compound & space group & case & method & remark & result \\
\hline
wurtzite AlN with Zn on 25% of the cation sites and Hf on 25% of the cation sites & - & stress-free, one quasi-random Al24Zn12Hf12N48 cell, lowest unconstrained path found for polarization reversal in 48 formula units & r²SCAN+rVV10 & - & volume per cation at the transition state 23.84 Å^3; c/a (TS) 1.539; calculated band-gap energy (at the transition state) 2.04 eV \\
pristine Co(0001) & - & surface Co atom (bonded to 9 Co, and to O of the adsorbate; 0.1 Å above the adsorbate-free surface's top heavy atom; one of 4 alike) beside intact adsorbed MoO2Cl2, adsorbate coverage of 1.19 per nm² & RPBE ΔSCF on r²SCAN+rVV10 geometries & its lab check passed, but had no case like this; partly dissociated, with a bond stretched by over 18%; at best metastable, as a reacted form is lower; about the mean of a spin-split line & binding energy offset of the cobalt 2p3/2 photoemission peak from the substrate's own peak -0.17 eV \\
a-InGaZnO$_{4}$ & - & O atom (bonded to 1 In, 1 Ga and 1 Zn; 3.62 Å from the defect) at an O vacancy (charge +2; the missing O was bonded to 2 In and 1 Ga; nearest metals In at 2.3 Å, In at 2.5 Å, Ga at 3.0 Å, In at 3.2 Å and Ga at 3.4 Å) & LAK on r²SCAN geometries & such values missed their lab check; a learned potential made the glass & ¹⁷O quadrupolar coupling constant C_Q -4.36 MHz \\
aqueous cleavage of the Si-O bond of Si(CH2Cl)(OH)2-OSiH3 (a cluster model of a low-k film or a silane's monolayer) by acid hydrolysis with H3O⁺ & - & 3 extra explicit H2O, [etchant] = 1 M, associative pathway & ωB97M-V/C-PCM//B3LYP-D4 & this method missed its lab check; probably too high, as the hydronium must stay beside the bond & Gibbs free energy of the reactant complex relative to the separated reactants at 25 °C 39.0 kJ/mol; free energy ΔG of the reaction intermediate referenced to infinitely separated reactants (adduct, 25 °C) 85.4 kJ/mol; free-energy change from the separated reactants to the second transition state (Si–O bond scission accompanied by hydrogen transfer) at 25 °C 92.8 kJ/mol; Gibbs free energy of the product complex relative to the separated reactants at 25 °C 59.4 kJ/mol \\
hexagonal hafnium silicide (Hf$_{5}$Si$_{3}$) & P6$_{3}$/mcm, no. 193 & - & rev-vdW-DF2 & not checked against measurements & harmonic formation free energy at 200 °C -0.714 eV per atom; harmonic formation free energy at 300 °C -0.711 eV per atom; harmonic formation free energy at 400 °C -0.709 eV per atom \\
amorphous In-Ga-Zn-O (In:Ga:Zn = 3:1:2) & - & In atom (neighbours O at 2.12, 2.12 and 2.16 Å; H at 2.25 Å; nearest metal In at 3.11 Å; 1.95 Å from the defect) with the most spin in its sphere at an O vacancy holding one H (charge 0; as H on metal; the missing O was bonded to 3 In; nearest metals In at 2.0 Å, In at 2.2 Å, In at 2.4 Å, Zn at 3.4 Å and Zn at 3.5 Å) & r²SCAN & not checked against measurements; a learned potential made the glass; it may ionize in a larger cell; this method's Ga and In couplings were 30 to 70% too small in two measured radicals; the isotropic part lacks core polarization; this form is never the stable one in HSE06 & ¹¹⁵In hyperfine tensor average (A$_{xx}$ + A$_{yy}$ + A$_{zz}$)/3 6851 MHz; ¹¹⁵In HFCC (smallest-magnitude principal component) 6779 MHz; middle eigenvalue of the In-115 hyperfine matrix (ordered by magnitude) 6786 MHz; ¹¹⁵In hyperfine coupling tensor principal component (largest in magnitude) 6987 MHz \\
amorphous In-Ga-Zn-O (In:Ga:Zn = 2:1:1) & - & Ga atom (bonded to 4 O; 3.95 Å from the defect) at an O vacancy (charge 0; the missing O was bonded to 2 In and 2 Zn; nearest metals Zn at 1.6 Å, In at 1.9 Å, In at 2.2 Å, Zn at 2.4 Å and In at 3.5 Å) & HSE06 on r²SCAN geometries & such values missed their lab check; a learned potential made the glass; the sign means little, as η is near 1 & NQCC C_Q for Ga-71 18.1 MHz \\
regular network Zn-O bond near the interface of a-InGaZn$_{4}$O$_{7}$ with an a-HfO$_{2}$ overlayer & - & 0.2 Å into the amorphous HfO2 from interface 1, total charge 0, reaction: among the atoms of Zn-O + H2O, a step that breaks O-Hf and O-H and forms Ga-O, Zn-O, Zn-O, O-Hf and O-H & HSE06 & one path at one site in one model; an end point may not be fully relaxed; the products have a lower arrangement; not checked against measurements & ΔE$_{rxn}$ 0.50 eV \\